First-principles data

crystal, space group, system, functional, DOS within ~0.4 eV of EF [states/eV per atom]
SnPd5Ge, P4/mmm, "Sn_{Pd}^{0} center (12-fold site), simulation box of 28 atoms", PBEsol, 0.327